Calculations on wurtzite AlN alloyed with Zn and Mo at 37.5% and 12.5% of the cation sites, respectively (zero external stress, random alloy modelled by one Al₂₄Zn₁₈Mo₆N₄₈ SQS) with r2SCAN+rVV10 (remark: only r2SCAN+rVV10 found the lowest electronic state; an electronic state is unsure) yield an average volume per cation of 22.64 Å³, a lattice constant ratio (c/a) of 1.593 and an average internal structural parameter u of 0.3864.